When ilmenite cadmium metastannate is calculated with DFT (r2SCAN), the bulk modulus is 152 GPa. Measurements on CdSnO3 (phase not stated) find a bulk modulus of 185 GPa. We ran DFT (r2SCAN) on Mo2GaC MAX phase in P63/mmc (+1% uniaxial strain along [1-100]) (remark: without LO-TO splitting) and found that its highest zone-center phonon frequency is 604 cm⁻¹. We ran WC on NaCdCl3 in Pm-3m and found that its calculated smallest direct gap is 2.658 eV. We ran DFT (PBEsol) on ordered Sn0.25Si0.75O2 in P1 and found that its mean electron effective mass is 0.83 electron masses.